{"compound": "the gas-phase reaction CF4 → CF3 + F", "method": "a collision-limit estimate on r²SCAN-D4//PBE0-D3(BJ)", "remark": "not checked against measurements", "log₁₀ of the upper-bound high-pressure-limit rate coefficient in s⁻¹ at 200 °C": -39.5, "log₁₀ of the upper-bound high-pressure-limit rate coefficient in s⁻¹ at 300 °C": -29.4, "log₁₀ of the upper-bound high-pressure-limit rate coefficient in s⁻¹ at 400 °C": -22.3}
{"compound": "gas-phase reaction Sc(tBu)Cl2 → ScCl2 + tBu", "method": "a collision-limit estimate on ωB97M(2)//PBE0-D3(BJ)", "remark": "not checked against measurements", "log₁₀ of the upper-bound high-pressure-limit rate coefficient in s⁻¹ at 200 °C": -8.9, "log₁₀ of the upper-bound high-pressure-limit rate coefficient in s⁻¹ at 300 °C": -4.0, "log₁₀ of the upper-bound high-pressure-limit rate coefficient in s⁻¹ at 400 °C": -0.6}